crystal, space group, system, functional, remark, result
IrGa2O6, Pnnm, "(100) surface, 9.0 Å film", HSE06, -, mean density of states in a window of roughly ±0.2 eV centred on E_F 0.164 states/eV per atom
MnFe2Ga, Immm, "(010) surface, 6.0 Å film", LDA, -, mean density of states in a window of roughly ±0.2 eV centred on E_F 1.347 states/eV per atom; spin polarization near E_F -11.75 %; highest spin moment of any atom 3.017 μB
MgPt₅Ag₂, No. 139, "(100) surface plane, film 9.8 angstroms in thickness", PBEsol, -, mean density of states in a window of roughly ±0.2 eV centred on E_F 0.738 states/eV per atom
PdZrMoSe₆, No. 8, -, r2SCAN+D3(BJ), -, mean density of states in a window of roughly ±0.2 eV centred on E_F 0.230 states/eV per atom
HfZrMoZn, No. 99, "(110) surface plane, film 7.1 angstroms in thickness", r2SCAN, doubtful, mean density of states in a window of roughly ±0.2 eV centred on E_F 1.023 states/eV per atom
HfZr₂Rh₂NiAl₃, No. 38, "(010) surface plane, film 18.2 angstroms in thickness", WC, -, mean density of states in a window of roughly ±0.2 eV centred on E_F 0.706 states/eV per atom
Hf6VAs2, P-62m, -, HSE06, -, mean density of states in a window of roughly ±0.2 eV centred on E_F 0.570 states/eV per atom
HfZrCSb, No. 164, "(112̄0) surface plane, film 5.1 angstroms in thickness", r2SCAN, -, mean density of states in a window of roughly ±0.2 eV centred on E_F 0.459 states/eV per atom